First-principles data

DFT (r2SCAN) predicts that K2BaMo2O8 [No. 166] has a B/G ratio of 2.42, a longitudinal sound velocity v_L of 3.94 km/s, a transverse acoustic velocity of 2.03 km/s, an average sound velocity of 2.28 km/s, a characteristic Debye temperature Θ of 263 K and a minimum lattice thermal conductivity of 0.67 W m⁻¹ K⁻¹.
DFT (r2SCAN) gives Ca2Al3Sn [R-3m] (remark: metallic, and in good metals electrons carry most of the heat) a B/G ratio of 1.45, a longitudinal sound velocity v_L of 5.57 km/s, a transverse acoustic velocity of 3.34 km/s, an average sound velocity of 3.69 km/s, a characteristic Debye temperature Θ of 389 K and a minimum lattice thermal conductivity of 0.85 W m⁻¹ K⁻¹.
r2SCAN+rVV10 predicts that protactinium(IV) chloride [No. 141] has a B/G ratio of 1.90, a longitudinal sound velocity v_L of 3.84 km/s, a transverse acoustic velocity of 2.13 km/s, an average sound velocity of 2.38 km/s, a characteristic Debye temperature Θ of 238 K and a minimum lattice thermal conductivity of 0.51 W m⁻¹ K⁻¹.
DFT (r2SCAN) predicts that TiMoN [No. 129] (remark: metallic, and in good metals electrons carry most of the heat) has a B/G ratio of 1.91, a longitudinal sound velocity v_L of 7.71 km/s, a transverse acoustic velocity of 4.28 km/s, an average sound velocity of 4.77 km/s, a characteristic Debye temperature Θ of 624 K and a minimum lattice thermal conductivity of 1.7 W m⁻¹ K⁻¹.
r2SCAN+rVV10 gives Y6SnAs2Se3 [No. 12] (remark: metallic, and in good metals electrons carry most of the heat) a B/G ratio of 1.55, a longitudinal sound velocity v_L of 4.98 km/s, a transverse acoustic velocity of 2.93 km/s, an average sound velocity of 3.25 km/s, a characteristic Debye temperature Θ of 331 K and a minimum lattice thermal conductivity of 0.70 W m⁻¹ K⁻¹.
DFT (r2SCAN) gives AgAu4ZnAl2 [R-3m] (remark: metallic, and in good metals electrons carry most of the heat) a B/G ratio of 6.82, a longitudinal sound velocity v_L of 3.52 km/s, a transverse acoustic velocity of 1.23 km/s, an average sound velocity of 1.40 km/s, a characteristic Debye temperature Θ of 165 K and a minimum lattice thermal conductivity of 0.52 W m⁻¹ K⁻¹.
DFT (r2SCAN) gives Mg2RhCu2 [R-3m] (remark: metallic, and in good metals electrons carry most of the heat) a B/G ratio of 2.94, a longitudinal sound velocity v_L of 4.79 km/s, a transverse acoustic velocity of 2.32 km/s, an average sound velocity of 2.60 km/s, a characteristic Debye temperature Θ of 320 K and a minimum lattice thermal conductivity of 0.89 W m⁻¹ K⁻¹.
DFT (r2SCAN) gives BaNdGaO4 [No. 19] a B/G ratio of 2.00, a longitudinal sound velocity v_L of 5.25 km/s, a transverse acoustic velocity of 2.88 km/s, an average sound velocity of 3.21 km/s, a characteristic Debye temperature Θ of 389 K and a minimum lattice thermal conductivity of 1.0 W m⁻¹ K⁻¹.
r2SCAN+rVV10 gives La4SbAsTe2 [P2/m] (remark: metallic, and in good metals electrons carry most of the heat) a B/G ratio of 1.83, a longitudinal sound velocity v_L of 4.10 km/s, a transverse acoustic velocity of 2.30 km/s, an average sound velocity of 2.56 km/s, a characteristic Debye temperature Θ of 238 K and a minimum lattice thermal conductivity of 0.47 W m⁻¹ K⁻¹.
DFT (r2SCAN) gives ordered Ge0.4375Si0.5625 [No. 6] a B/G ratio of 1.35, a longitudinal sound velocity v_L of 6.77 km/s, a transverse acoustic velocity of 4.14 km/s, an average sound velocity of 4.57 km/s, a characteristic Debye temperature Θ of 491 K and a minimum lattice thermal conductivity of 1.1 W m⁻¹ K⁻¹.
DFT (r2SCAN) predicts that Ba2AgAl7 [No. 115] (remark: metallic, and in good metals electrons carry most of the heat) has a B/G ratio of 1.72, a longitudinal sound velocity v_L of 4.93 km/s, a transverse acoustic velocity of 2.82 km/s, an average sound velocity of 3.14 km/s, a characteristic Debye temperature Θ of 325 K and a minimum lattice thermal conductivity of 0.71 W m⁻¹ K⁻¹.
DFT (r2SCAN) gives ordered LaMg1.5Zn0.5 [No. 166] (remark: metallic, and in good metals electrons carry most of the heat) a B/G ratio of 1.73, a longitudinal sound velocity v_L of 4.05 km/s, a transverse acoustic velocity of 2.32 km/s, an average sound velocity of 2.57 km/s, a characteristic Debye temperature Θ of 258 K and a minimum lattice thermal conductivity of 0.55 W m⁻¹ K⁻¹.
r2SCAN+rVV10 predicts that CsGdCdSe3 [Cmcm] has a B/G ratio of 1.52, a longitudinal sound velocity v_L of 2.98 km/s, a transverse acoustic velocity of 1.76 km/s, an average sound velocity of 1.95 km/s, a characteristic Debye temperature Θ of 184 K and a minimum lattice thermal conductivity of 0.36 W m⁻¹ K⁻¹.
r2SCAN+U predicts that hexagonal rubidium nickel trifluoride has a B/G ratio of 1.89, a longitudinal sound velocity v_L of 4.97 km/s, a transverse acoustic velocity of 2.77 km/s, an average sound velocity of 3.08 km/s, a characteristic Debye temperature Θ of 380 K and a minimum lattice thermal conductivity of 1.0 W m⁻¹ K⁻¹. When RbNiF3 (P63/mmc) is measured, the Debye temperature is 325 K (single crystal, calorimetric, low temperature, lattice part after subtracting calculated spin-wave specific heat, ac calorimetry).
r2SCAN+rVV10 predicts that C14H26Cu2N4O10 [No. 2] has a B/G ratio of 2.13, a longitudinal sound velocity v_L of 4.50 km/s, a transverse acoustic velocity of 2.42 km/s, an average sound velocity of 2.70 km/s, a characteristic Debye temperature Θ of 390 K and a minimum lattice thermal conductivity of 1.2 W m⁻¹ K⁻¹.
DFT (r2SCAN) predicts that MgTeO4 [No. 14] has a B/G ratio of 1.53, a longitudinal sound velocity v_L of 7.18 km/s, a transverse acoustic velocity of 4.24 km/s, an average sound velocity of 4.70 km/s, a characteristic Debye temperature Θ of 627 K and a minimum lattice thermal conductivity of 1.7 W m⁻¹ K⁻¹.
DFT (r2SCAN) predicts that Hf6Rh7Al16 [No. 225] (remark: metallic, and in good metals electrons carry most of the heat) has a B/G ratio of 2.07, a longitudinal sound velocity v_L of 5.66 km/s, a transverse acoustic velocity of 3.07 km/s, an average sound velocity of 3.42 km/s, a characteristic Debye temperature Θ of 407 K and a minimum lattice thermal conductivity of 1.0 W m⁻¹ K⁻¹.
DFT (r2SCAN) gives Sc6AsP2Te3 [C2/m] (remark: metallic, and in good metals electrons carry most of the heat) a B/G ratio of 1.48, a longitudinal sound velocity v_L of 5.62 km/s, a transverse acoustic velocity of 3.35 km/s, an average sound velocity of 3.70 km/s, a characteristic Debye temperature Θ of 392 K and a minimum lattice thermal conductivity of 0.87 W m⁻¹ K⁻¹.
r2SCAN+rVV10 gives BaMnS2 [Cmcm] a B/G ratio of 2.15, a longitudinal sound velocity v_L of 4.42 km/s, a transverse acoustic velocity of 2.37 km/s, an average sound velocity of 2.64 km/s, a characteristic Debye temperature Θ of 269 K and a minimum lattice thermal conductivity of 0.60 W m⁻¹ K⁻¹.
r2SCAN+rVV10 gives ordered MnSe1.5S0.5 [No. 164] (remark: metallic, and in good metals electrons carry most of the heat) a B/G ratio of 1.77, a longitudinal sound velocity v_L of 3.50 km/s, a transverse acoustic velocity of 1.99 km/s, an average sound velocity of 2.21 km/s, a characteristic Debye temperature Θ of 242 K and a minimum lattice thermal conductivity of 0.56 W m⁻¹ K⁻¹.
DFT (r2SCAN) predicts that Ti3Ga5 [No. 47] (remark: metallic, and in good metals electrons carry most of the heat) has a B/G ratio of 1.54, a longitudinal sound velocity v_L of 5.76 km/s, a transverse acoustic velocity of 3.39 km/s, an average sound velocity of 3.76 km/s, a characteristic Debye temperature Θ of 450 K and a minimum lattice thermal conductivity of 1.1 W m⁻¹ K⁻¹.
r2SCAN+rVV10 gives Sr5CaSe6 [C2/m] a B/G ratio of 1.51, a longitudinal sound velocity v_L of 4.50 km/s, a transverse acoustic velocity of 2.67 km/s, an average sound velocity of 2.95 km/s, a characteristic Debye temperature Θ of 284 K and a minimum lattice thermal conductivity of 0.57 W m⁻¹ K⁻¹.
DFT (r2SCAN) predicts that Ca3CuGa3Sn2 [No. 189] (remark: metallic, and in good metals electrons carry most of the heat) has a B/G ratio of 1.55, a longitudinal sound velocity v_L of 4.41 km/s, a transverse acoustic velocity of 2.60 km/s, an average sound velocity of 2.88 km/s, a characteristic Debye temperature Θ of 303 K and a minimum lattice thermal conductivity of 0.67 W m⁻¹ K⁻¹.
DFT (r2SCAN) gives Y2Pt5Si2 [No. 123] (remark: metallic, and in good metals electrons carry most of the heat) a B/G ratio of 2.88, a longitudinal sound velocity v_L of 4.34 km/s, a transverse acoustic velocity of 2.11 km/s, an average sound velocity of 2.37 km/s, a characteristic Debye temperature Θ of 274 K and a minimum lattice thermal conductivity of 0.72 W m⁻¹ K⁻¹.